Simulation summary

Within HSE06 on r2SCAN geometries, a Ga atom (bonded to 4 O at 1.80 to 1.93 Å) in amorphous InGaZnO$_{4}$ with a low mass density of 5.24 g cm⁻³ (defect-free, melt-quenched sample 4) (remark: such values missed their lab check; a learned potential made the glass) is found to have a quadrupole coupling C_Q of ⁷¹Ga of 25.9 MHz.
A Ga atom (bonded to 5 O at 1.86 to 2.06 Å) in amorphous Ga$_{2}$O$_{3}$ (defect-free, melt-quenched sample 2) was studied in r2SCAN with semicore states (remark: such values missed their lab check; a learned potential made the glass), where its quadrupole coupling C_Q of ⁷¹Ga equals 7.6 MHz.